Calculated properties

Q: What does r2SCAN meta-GGA give for AgPu(SO4)2 (space group C2/m)?
A: The effective electron mass in the b direction is 6.1 mₑ and the effective electron mass in the a direction is 26 mₑ.

Task: estimate the r2SCAN+rVV10 result for TlPbBiCl6 (space group P-31c, No. 163).
Answer: electron effective mass in the ab plane 0.61 mₑ and electron m* (∥ c) 1.3 mₑ

Q: What does r2SCAN+rVV10 give for Cs3Sb2Br6Cl3 (space group P-3m1, No. 164)?
A: The electron effective mass in the ab plane is 0.40 mₑ and the electron m* (∥ c) is 0.49 mₑ.

Task: estimate the r2SCAN+rVV10 result for C28H28N2NiO2S4 (space group P-1, No. 2).
Answer: electron effective mass at 2° from the a axis 5.0 mₑ and electron effective mass me* (9° off the b-axis) 16 mₑ

Task: estimate the r2SCAN+rVV10 result for Cs2RbHoCl6 (space group P21/c).
Answer: effective electron mass at 3° to the ab-plane normal 1.8 mₑ, effective electron mass in the b direction 2.4 mₑ and electron effective mass at 3° from the a axis 3.4 mₑ

Q: What does r2SCAN meta-GGA give for Ag5ScF8 (space group C2, No. 5)?
A: The effective electron mass in the b direction is 0.48 mₑ, the effective electron mass at 3° to the ab-plane normal is 0.53 mₑ and the electron effective mass at 3° from the a axis is 0.63 mₑ.

Q: What does r2SCAN+rVV10 give for BaGeSe3 (space group Cmce, No. 64)?
A: The effective electron mass in the a direction is 0.067 mₑ, the electron m* (∥ c) is 0.69 mₑ and the effective electron mass in the b direction is 1.0 mₑ.

Task: estimate the r2SCAN+rVV10 result for Ag6Br5F (space group P3m1).
Answer: electron effective mass in the ab plane 0.36 mₑ and electron m* (∥ c) 0.29 mₑ

Q: What does r2SCAN+rVV10 give for PrPdI (space group P-3m1, No. 164)?
A: The electron effective mass in the ab plane is 1.7 mₑ and the electron m* (∥ c) is 7.7 mₑ.

Task: estimate the r2SCAN meta-GGA result for Sr(AsF3)(AsF6)2 (space group P212121, No. 19).
Answer: effective electron mass in the a direction 1.8 mₑ, effective electron mass in the b direction 4.5 mₑ and electron m* (∥ c) 6.6 mₑ

Q: What does r2SCAN+rVV10 give for VC10O6N3H8 (space group C2, No. 5)?
A: The electron effective mass me* at 7° from c is 3.0 mₑ, the me* (7° from a*) is 12 mₑ and the effective electron mass in the b direction is 20 mₑ.

Q: What does r2SCAN meta-GGA give for Na2NpPuN4 (space group P2/m, No. 10)?
A: The electron effective mass me* at 2° from c is 0.42 mₑ, the effective electron mass in the b direction is 0.87 mₑ and the me* (2° from a*) is 12 mₑ.

Q: What does r2SCAN+U give for GeVO4 (space group Cmmm, No. 65)?
A: The effective electron mass in the b direction is 5.4 mₑ, the electron m* (∥ c) is 11 mₑ and the effective electron mass in the a direction is 26 mₑ.

Task: estimate the r2SCAN meta-GGA result for Y2NpO6 (space group P42/mnm, No. 136).
Answer: electron effective mass in the ab plane 7.7 mₑ and electron m* (∥ c) 3.3 mₑ

Q: What does r2SCAN+U give for Sr5Fe4WO15 (space group C2/m, No. 12)?
A: The electron effective mass at 16° from the a axis is 0.56 mₑ, the effective electron mass in the b direction is 0.61 mₑ and the effective electron mass at 16° to the ab-plane normal is 1.5 mₑ.

Q: What does r2SCAN meta-GGA give for Ba2ScNpO6 (space group C2/m, No. 12)?
A: The electron effective mass at 7° from the a axis is 2.8 mₑ, the effective electron mass in the b direction is 4.0 mₑ and the effective electron mass at 7° to the ab-plane normal is 4.1 mₑ.